Calculated properties

Crystal, Space group, Functional, Cs–neighbour distance averaged over the 3 closest atoms [angstrom]
CsK3Tl4O4, P1, r2SCAN meta-GGA, 2.911